- ordered Cd0.25Hg0.75S (Pm-3m, #221): GGA-PBEsol (remark: doubtful: the cell and its end members may not have kept one structure) CdS–HgS mixing energy (Fm-3m endmembers as reference) 4.371 meV atom⁻¹
- Cd3HgS4 (Pm-3m): GGA-PBEsol (remark: doubtful: the cell and its end members may not have kept one structure) CdS–HgS mixing energy (Fm-3m endmembers as reference) 4.170 meV atom⁻¹